Simulation summary

formula & space group & system & functional & remark & heat of solution of Mo from bulk molybdenum [eV] \\
\hline
palladium silicide (Pd2Si) & P-62m, hexagonal & interstitial Mo (Mo_i) & RPBE on r²SCAN geometries & not checked against measurements; a lower, disordered structure isn't counted; it pushes an atom of Pd off its site & 2.04 \\